With r²SCAN, we obtain for hafnium germanate (space group P4/nbm, no. 125) an electron effective mass of 1.03 electron masses. With PBEsol, we obtain for BiIn3S6 (space group P21/m, no. 11) an electron effective mass of 0.38 electron masses. With r²SCAN, we obtain for HgZn2S2Se (space group R3m, no. 160) an electron effective mass of 0.10 electron masses. With mBEEF, we obtain for an atomically thin sheet of HgTeCl (space group P-1, no. 2) (4L) an electron effective mass of 0.19 electron masses.